First-principles data

compound & method & remark & result \\
\hline
lone rhodium adatom at a B step on Rh(111) whose edge has silicon in every second site & transition-state theory on RPBE with PBEsol's prefactor & the same calculation in r2SCAN+rVV10 missed its lab check on barriers; the added element's arrangement is assumed; only a scale, as the barrier is under 3 kT & adatom jump rate per path on the terrace at 400 °C 1.4e+11 s⁻¹ \\
a single Cu adatom at a B step (with a triangular microfacet), with Ru in every second site of its edge, of Cu(111) & transition-state theory on RPBE with PBEsol's prefactor & the same calculation in r2SCAN+rVV10 missed its lab check on barriers; the added element's arrangement is assumed; only a scale, as the barrier is under 3 kT & adatom jump rate per path on the terrace at 25 °C 2.9e+11 s⁻¹; adatom jump rate per path on the terrace at 100 °C 4.2e+11 s⁻¹; adatom jump rate per path on the terrace at 250 °C 6.4e+11 s⁻¹; adatom jump rate per path on the terrace at 400 °C 8.2e+11 s⁻¹ \\
lone iridium adatom at a B step on Ir(111) whose edge has ruthenium in every second site & transition-state theory on RPBE with PBEsol's prefactor & the same calculation in r2SCAN+rVV10 missed its lab check on barriers; the added element's arrangement is assumed & adatom jump rate per path on the terrace at 25 °C 310000 s⁻¹; adatom jump rate per path on the terrace at 100 °C 7.5e+06 s⁻¹; adatom jump rate per path on the terrace at 250 °C 2.9e+08 s⁻¹; adatom jump rate per path on the terrace at 400 °C 2.1e+09 s⁻¹ \\